Computed values

Task: estimate the DD-PBE0 on HSE06 geometries result for Si on Ga's site next to a vacancy of Ga in InGaZnO4 (P2/m) (Ga and Zn ordered in rows, charge -1, spin 1/2, about C1 symmetry, nucleus: In with 6 O at 2.09 to 2.29 Å, 4.83 Å from the atom with the most spin) (remark: this charge is never the stable one).
Answer: e²Qq/h of ¹¹⁵In 221 MHz and Voronoi spin population of the atom 0.000 electrons

Task: estimate the r2SCAN ΔSCF on r2SCAN+rVV10 geometries result for an Al atom (in CH3AlCl; bonded to C and Cl, and to 2 O of the surface) of reacted AlMe2Cl (split into CH3AlCl (on O) and CH3 (on Si)) on amorphous SiO2 with 4.1 F per nm² (coverage 0.69 per nm²) (remark: its lab check passed, but had no case like this; one small patch, and a learned potential made the glass; the surface is metastable, as it has a lower form; its calibration, in a metal, may not carry over; other products may be lower).
Answer: Al 2p3/2 BE (vs. E_vac of the adsorbate-free surface, one-point calibration to experiment) 80.41 eV